Simulation summary

barium calcium tungsten oxide (Ba2CaWO6) [Fm-3m, #225] by r2SCAN → theoretical density 6.65 g/cc, ΔE vs. competing phases -67 meV per atom, cohesive energy of the solid 6.19 eV per atom
Pd3S4Br2 [C2/m, #12] by optB86b-vdW → theoretical density 5.29 g/cc, ΔE vs. competing phases 27 meV per atom
cesium scandium bromide (CsScBr3) [P63/mmc, #194] by r2SCAN+rVV10 → theoretical density 4.31 g/cc, cohesive energy of the solid 3.83 eV per atom, Fermi-level density of states 0.114 per eV per atom
lithium zinc aluminum sulfide (Li3ZnAlS4) [P21, #4] by r2SCANh → magnetic moment 0.00 Bohr magnetons per atom